First-principles data

| Crystal | Symmetry | System | Method | Remark | Result |
|---|---|---|---|---|---|
| calcite-type BGaO3 | - | - | PET-OMat-S (machine-learned potential) | - | shear modulus (Hill average) 96.30 GPa; Young's modulus (Hill average) 244.6 GPa; elastic constant C11 400.1 GPa; elastic constant C12 141.4 GPa; elastic constant C13 81.60 GPa; elastic constant C33 248.7 GPa |
| Al12NbTa2Ti | Pmmm | - | PET-MAD-S 1.6 (machine-learned potential) | - | lowest optical phonon at the zone centre (negative if imaginary) 129.6 cm⁻¹ |
| Ge3N8Si3 | R3 | - | revPBE | doubtful: it includes the strain energy of another functional's geometry | formation energy -0.36 eV per atom |
| HfO6Pb2Sn | P4/m | (001) in-plane biaxial strain of -2.25% | PBEsol | - | volume 13.2 Å³ per atom |
| IPW | P-6m2 | - | PBE+D3(BJ) | - | density 9.680 g/cm³; mean distance to the nearest neighbour 2.616 Å; lattice constant a 3.333 Å; lattice constant c 12.19 Å; mean distance from the I site to its 3 nearest neighbours 2.795 Å |
| CHfNV | R3m | - | LDA | - | formation energy -1.25 eV per atom |
| NbCoPb | F-43m | - | PET-OMAD-S (machine-learned potential) | - | lowest optical phonon at the zone centre (negative if imaginary) 181.1 cm⁻¹ |
| AuGe2SbTe5 | P3m1 | - | LDA | - | formation energy -0.03 eV per atom |
| Hf2N4NbTa | P3m1 | P3m1 atomic arrangement with 20% mixed pairs | r²SCAN | - | lattice constant a 3.046 Å; lattice constant c 11.01 Å; density 12.90 g/cm³; mean distance to the nearest neighbour 2.213 Å |
| Cd4SSe2Te | Pmm2 | -1.5% uniaxial deformation along [100] | r²SCAN | - | volume 29.3 Å³ per atom |
| CoFeO3 | R-3 | - | PET-OMat-S (machine-learned potential) | - | lowest optical phonon at the zone centre (negative if imaginary) 189.2 cm⁻¹ |
| MoSe4W | Pmmn | (010) in-plane biaxial strain of -0.5% | PBE+D3(BJ) | doubtful: the k-points may have missed a band edge, or a crossing of bands | electron effective mass 0.73 electron masses |
| O6Pb2TiZr | P4/mmm | - | GW (G₀W₀@PBE) | - | computed band gap 2.54 eV |
| GeSi13 | Cm | - | MACE-MPA-0 (machine-learned potential) | - | bulk modulus 85 GPa |
| PdS2 | P-3m1 | - | r2SCAN+rVV10 | - | density of states within about 0.2 eV of the Fermi level 0.284 states/eV per atom; mean Fermi velocity 4.296 10⁵ m/s |
| AlNi | R-3m | - | PBE | - | lowest optical phonon at the zone centre (negative if imaginary) 191.6 cm⁻¹ |